Calculations on Cu13 Si2 (Cmcm, No. 63) with r²SCAN yield a magnetic moment per atom of 0.00 μB/atom. Calculations on CeCo4B4-type LuRh<sub>4</sub>B<sub>4</sub> with r²SCAN yield a formation energy from the elements of -0.62 eV per atom. With r²SCAN, we obtain for Ti<sub>3</sub>SnC<sub>2</sub> MAX phase a magnetic moment per atom of 0.00 μB/atom. With r2SCAN+rVV10, we obtain for spinel ZnAl<sub>2</sub>Se<sub>4</sub> a magnetic moment per atom of 0.00 μB/atom. With r²SCAN, we obtain for Co3 Ge4 (C2/m, No. 12) a formation energy E<sub>f</sub> of the most favorable swap defect between two different elements of 1.64 eV. Calculations on O6 Sr1 Ta2 (Pnma, No. 62) with r2SCAN+rVV10 yield a bulk modulus of 143 GPa. With r2SCAN+rVV10, we obtain for Sc1 Si1 V1 (P4/nmm, No. 129) a D<sub>calc</sub> of 4.17 g/cc, a decomposition energy (negative if stable) of 7 meV per atom, an energy of cohesion of 5.35 eV per atom and a N(E<sub>F</sub>) of 0.50 per eV per atom. With r²SCAN, we obtain for Cu23 In6 (Fm-3m, No. 225) a cell volume per atom of 13.8 Å³/atom. Calculations on the (110) face of As1 Se1 Tl2 (P4/mmm, No. 123) with r²SCAN yield a surface energy γ of 0.26 J/m^2. With HSE06 with spin-orbit coupling where it matters, averaged at 300 K, over all directions, we obtain for Ga5P3Te3 (Pmm2) an average effective mass of holes with the HSE06 hybrid functional of 0.41 m₀. With r2SCAN+rVV10, we obtain for SrAg5In7 (Imm2) a cell volume per atom of 21.8 Å³/atom. Calculations on V<sub>Pb</sub><sup>0</sup> in Ba1 Pb3 Te4 (R-3m, No. 166) (in the lead-rich limit) with r2SCAN+rVV10 yield a defect formation enthalpy ΔH<sub>f</sub> of 2.62 eV. With r²SCAN, we obtain for Ho1 Y3 (P6<sub>3</sub>/mmc, No. 194) a D<sub>calc</sub> of 5.39 g/cc, a decomposition energy (negative if stable) of 2 meV per atom and a N(E<sub>F</sub>) of 0.87 per eV per atom. With r²SCAN, we obtain for Al3 Ca7 N2 (Cmmm, No. 65) a D<sub>calc</sub> of 2.26 g/cc, a decomposition energy (negative if stable) of 27 meV per atom, an energy of cohesion of 3.50 eV per atom and a N(E<sub>F</sub>) of 0.46 per eV per atom. Calculations on InAlO3 (C2/m) with HSE06 yield a formation energy from the elements of -2.36 eV per atom. With GGA-PBEsol, we obtain for Ge5 Ti6 (Ibam, No. 72) a shear elastic modulus of 94 GPa and a tensile modulus of 230 GPa. Calculations on B1 Ta4 Te8 (Pbam, No. 55) with r2SCAN+rVV10 yield a formation energy from the elements of -0.47 eV per atom. With r²SCAN, we obtain for Bi1 O6 Sm3 (R-3, No. 148) a D<sub>calc</sub> of 7.58 g/cc and a decomposition energy (negative if stable) of 48 meV per atom. Calculations on Ag1 Ca8 O32 Sr23 (P4/mmm, No. 123) with r²SCAN yield a shear elastic modulus of 55 GPa and a tensile modulus of 140 GPa. With r2SCANh, we obtain for Ba15 Mo1 P48 (P1, No. 1) a cell volume per atom of 25.1 Å³/atom. Calculations on Cu2 Mn1 Se4 (Imma, No. 74) with r²SCAN yield a formation energy from the elements of -0.36 eV per atom. Calculations on the (100) face of Ca1 Pt3 Si2 (C2/m, No. 12) with r²SCAN yield an E<sub>vac</sub> − E<sub>F</sub> of 3.77 eV. With r²SCAN, we obtain for O9 Tm1 V3 (C2/c, No. 15) a shear elastic modulus of 19 GPa and a tensile modulus of 47 GPa. With r²SCAN, we obtain for Br3 Cd1 Rb1 (Pnma, No. 62) a D<sub>calc</sub> of 4.54 g/cc, a decomposition energy (negative if stable) of -17 meV per atom and an energy of cohesion of 2.62 eV per atom. As measured, Br3 Cd1 Rb1 (Pnma) has a density of 4.68 g/cm³ (NH4CdCl3 type). Calculations on HfTi3 (P63/mmc) with r²SCAN yield a shear elastic modulus of 53 GPa and a tensile modulus of 137 GPa. With r2SCAN+rVV10, we obtain for the (101) face of Ga4 Ge1 Sb2 Se1 (I-42m, No. 121) a surface energy γ of 0.74 J/m^2. With r2SCAN (on a learned potential's structures, which DFT didn't relax again where its forces were small, with any size correction from that potential's own relaxations), we obtain for Ga1 O11 V3 Zn2 (P-1, No. 2) a lowest energy barrier for long-range migration of interstitial Cu of 0.265 eV. With HSE06, we obtain for ordered Mg<sub>0.5</sub>Hg<sub>0.5</sub>F<sub>2</sub> (Cmc2<sub>1</sub>, No. 36) a calculated bandgap of 3.91 eV. Calculations on Ga1 Ir1 O6 Sr2 (C2/m, No. 12) with r²SCAN (remark: the magnetic order is undecided) yield a magnetic moment per atom of 0.20 μB/atom. With r²SCAN, we obtain for the (110) face of L12 ScPd<sub>3</sub> an E<sub>vac</sub> − E<sub>F</sub> of 4.23 eV. With GGA-PBEsol, we obtain for Sc3As2S (Immm) a bulk modulus of 97 GPa. With r²SCAN, we obtain for O40 Sn3 Ti16 V1 (P1, No. 1) a maximum on-site magnetic moment of 0.71 Bohr magnetons, a net magnetization of 0.00 T and an energy gain of the FM state over the most stable alternative spin configuration of -2 meV per magnetic atom.